Computed values

r²SCAN run on 4H-SiC in P63mc, Pd on Si's site, 4H polytype, hexagonal (h) Si site, charge +2 finished: Pd–C distance to the 3 nearest C neighbors = 2.02 angstrom, force constant k of the Pd–C stretch (3 nearest C atoms) = 7.6 eV/Å², 4th shortest Pd–C interatomic distance = 2.04 angstrom, Pd–C stretching force constant for the 4th nearest C atom = 7.1 eV/Å²